Calculated properties

Q: What does r2SCAN+rVV10 give for the reaction AlMe2* → AlMe* + Me* (further dissociation; following AlMe3 → AlMe2* + Me*; the grafted Al is bonded to one N of the surface) on pristine TiN(100) surface (periodic surface cell, 1.16 nm²) (remark: its electronic state is in doubt; the saddle may be that of another motion)?
A: The TS bond length of the Al–C bond that is cleaved is 3.65 angstrom and the lower bound on the TS imaginary frequency is 109 1/cm.